{"formula": "HfGeSe", "sg": "P4/nmm", "case": "(001)-oriented surface", "xc": "RPBE", "remark": "on (001), O next to Hf, H to Se", "DFT-RPBE H2O dissociation barrier starting from the gas-phase molecule [eV]": 1.29, "activation barrier Ea for H2O(ads) dissociation calculated with the RPBE functional [eV]": 1.40, "RPBE transition-state energy for H2O dissociation [eV]": 1.29, "dissociative chemisorption energy of H2O with fragments on neighbouring sites at the RPBE level [eV]": 1.15}
{"formula": "Zr3Cd4", "sg": "I4/mmm", "case": "(001) surface", "xc": "RPBE", "remark": "on the first side of (001), nearest to Cd", "DFT-RPBE H2O dissociation barrier starting from the gas-phase molecule [eV]": 1.18, "RPBE transition-state energy for H2O dissociation [eV]": 1.18}
{"formula": "Ta3MnRu4", "sg": "P4/mmm", "case": "(100)-oriented surface", "xc": "RPBE", "remark": "on the TaMnRu2 side of (100), with the saddle 0.30 eV below the gas", "DFT-RPBE H2O dissociation barrier starting from the gas-phase molecule [eV]": 0.00}
{"formula": "ZrCu4Si2", "sg": "P42/mnm", "case": "(211)-oriented surface", "xc": "RPBE", "remark": "on (211), with the saddle 0.05 eV below the gas", "DFT-RPBE H2O dissociation barrier starting from the gas-phase molecule [eV]": 0.00}
{"formula": "TiGeSi", "sg": "Cmcm", "case": "(010)-oriented surface", "xc": "RPBE", "remark": "on (010), O next to Ge, H to Ge and Ti", "DFT-RPBE H2O dissociation barrier starting from the gas-phase molecule [eV]": 1.15, "activation barrier Ea for H2O(ads) dissociation calculated with the RPBE functional [eV]": 1.21, "RPBE transition-state energy for H2O dissociation [eV]": 1.15}
{"formula": "La3Pd4Sb4", "sg": "Immm", "case": "(107)-oriented surface", "xc": "RPBE", "remark": "on (107), with the saddle 0.02 eV below the gas", "DFT-RPBE H2O dissociation barrier starting from the gas-phase molecule [eV]": 0.00}
{"formula": "ScTi4N5", "sg": "Immm", "case": "(010)-oriented surface", "xc": "RPBE", "remark": "on (010), with the saddle 0.05 eV below the gas", "DFT-RPBE H2O dissociation barrier starting from the gas-phase molecule [eV]": 0.00}
{"formula": "Ta7Mo", "sg": "Cmmm", "case": "(041)-oriented surface", "xc": "RPBE", "remark": "on (041), with the saddle 0.09 eV below the gas", "DFT-RPBE H2O dissociation barrier starting from the gas-phase molecule [eV]": 0.00}
{"formula": "Fe3Ni12Ge", "sg": "P4/mmm", "case": "(001) surface", "xc": "RPBE", "remark": "on the Ni side of (001), next to Ni", "DFT-RPBE H2O dissociation barrier starting from the gas-phase molecule [eV]": 0.62, "activation barrier Ea for H2O(ads) dissociation calculated with the RPBE functional [eV]": 0.73, "RPBE transition-state energy for H2O dissociation [eV]": 0.616, "dissociative chemisorption energy of H2O with fragments on neighbouring sites at the RPBE level [eV]": -0.25}
{"formula": "ScCoGe", "sg": "Pnma", "case": "(101)-oriented surface", "xc": "RPBE", "remark": "on (101), with the saddle 0.45 eV below the gas", "DFT-RPBE H2O dissociation barrier starting from the gas-phase molecule [eV]": 0.00}
{"formula": "Mg6Pt5Cu", "sg": "P2/m", "case": "(001)-oriented surface", "xc": "RPBE", "remark": "on (001), with the saddle 0.09 eV below the gas", "DFT-RPBE H2O dissociation barrier starting from the gas-phase molecule [eV]": 0.00}